gas-phase dissociative ionization e⁻ + MoCl5(NHMe2) → MoCl4(NHMe2)⁺ + Cl + 2 e⁻ by PBE0-D3(BJ)//ωB97X-D3(BJ) (remark: not checked against measurements) => thermochemical threshold energy at 0 K 9.91 eV
gas-phase reaction Pd(MeCp)(allyl) → Pd(allyl) + MeCp by a collision-limit estimate on PBE0-D3(BJ) (remark: not checked against measurements) => log10 of an upper bound on the high-pressure rate constant in s⁻¹ (200 °C) -12.1, log10 of an upper bound on the high-pressure rate constant in s⁻¹ (300 °C) -6.4, log10 of an upper bound on the high-pressure rate constant in s⁻¹ (400 °C) -2.4
*PF₂O → *PFO + *F over Mo(110) by RPBE//rev-vdW-DF2 => activation barrier from the adsorbed reactant 0.52 eV
As substituting for Si at the coincidence interface of tetragonal WSi2(110) with Si-terminated 3C-SiC(111), interfacial solute density of one atom per 0.71 nm², 4:9 surface cells in coincidence at 0.2°, SiC side strained by -1.7% and -2.5% by GGA-PBEsol (remark: not checked against measurements; an idealized interface, with no sites tried inside the SiC) => segregation energy from a substitutional site in bulk WSi2 (negative if bound) (most stable site) -1.23 eV
Ru(0001), with a full layer of H in fcc hollows, C atom (in C3H7O; bonded to 3 H and C; one of 2 alike) of reacted acetone (turned into C3H7O (with H from the slab, on Ru)), coverage 0.99 per nm² by r²SCAN ΔSCF on r²SCAN+rVV10 geometries (remark: other products may be lower; the hole is probably overscreened in this small cell) => core-level C 1s binding energy (from the Fermi level, calibrated to one measured line) 284.72 eV
Langmuir–Hinshelwood step H₂O* + O* → 2 OH* on the Si termination of NiSi₂(111) by rev-vdW-DF2 => O-H distance in the transition state (breaking bond) 0.98 Å, H-O distance in the transition state (forming bond) 3.61 Å, magnitude of the transition state's imaginary frequency (rigid slab) 68 cm-1, net Bader charge on the adsorbate in the transition state -1.37 e, zero-point correction to the forward barrier -0.01 eV
bare noncrystalline Al₂O₃, reaction Hf(MeCp)2Me(OMe) → Hf(MeCp)2(OMe)* + Me* (Hf(MeCp)2Me(OMe) = methoxo(methyl)bis(methylcyclopentadienyl)hafnium), 1.11 nm² of surface per supercell by r²SCAN+rVV10 (remark: not checked against measurements; one patch of a glass that a learned potential made) => reaction energy (from the separated reactants to the adsorbed products) -2.90 eV
gaseous SiF3(OMe)⁺, doublet, cation of: trifluoro(methoxy)silane by ωB97X-D3(BJ) => Hirshfeld charge on the Si atom 0.80 e, Hirshfeld charge on each F atom -0.12 e, Hirshfeld charge on the methoxo ligand 0.56 e, Hirshfeld spin population on the Si atom 0.02, Hirshfeld spin population on each F atom 0.00, Hirshfeld spin population on the methoxo ligand 0.96
slab model of the monoclinic HfO₂ (1̄11) surface (P21/c, free-standing, 6 cation layers), bare, doped with 1 Nb for Hf and 1 N for O per 44 Å² cell, dopants in the outermost cation layer by r²SCAN+rVV10 (remark: this method missed its lab check) => segregation energy from the film's middle (negative if favorable) -0.494 eV per Nb
the (30-35) twin boundary in WC-type TaN by r²SCAN (remark: a lower structure may exist) => shortest N-N distance 2.55 Å, shortest N-Ta distance 2.00 Å, shortest Ta-Ta distance 2.76 Å
hydroxylated monoclinic HfO2(-111), with 2.3 terminal OH and 2.3 bridging OH per nm², Br atom (in Br3Hf; bonded to Hf, and to Hf of the surface; Br-Hf 2.66 Å, Br-surface Hf 2.87 Å) of the adsorbed product of the step O-H* + HfBr4 → O-HfBr3* + HBr, coverage 0.76 per nm² by PBEsol ΔSCF on r²SCAN+rVV10 geometries (remark: not checked against measurements; the product may have lower forms) => core-level Br 3d5/2 binding-energy shift (relative to Br bonded to Hf in gaseous HfBr4) -2.08 eV
Ru(CO)₃(NH₃)⁻ formation from gaseous Ru(CO)₄(NH₃) by electron-induced dipolar dissociation with loss of CO⁺ by PBE0-D3(BJ)//ωB97X-D3(BJ) (remark: not checked against measurements) => thermochemical threshold energy at 0 K 14.58 eV